[HSE] CuGaTe2 (P-42c): calculated least direct gap = 0.96 eV [lab value: CuGaTe2 (chalcopyrite, I-42d): band gap = 1.23 eV]
[HSE] Ba2PbZrO6 (P4/mbm): calculated least direct gap = 1.89 eV, calculated band gap with spin-orbit coupling = 1.87 eV
[HSE] huntite-type SmAl3(BO3)4 (remark: 4f levels left out): calculated least direct gap = 7.32 eV
[HSE] GaSeCl (P21/m): calculated least direct gap = 3.51 eV